Calculated properties

When NO/η2-CuAl(001) (Al/Cu-terminated, b < c < a setting) (simulation cell of 1.23 nm² in the surface plane) is calculated with RPBE//rev-vdW-DF2 (remark: not checked against measurements; the surface itself rearranges), the adsorption energy per adsorbate averaged over the adlayer, 4.1 per square nanometre, negative if bound is -1.81 eV.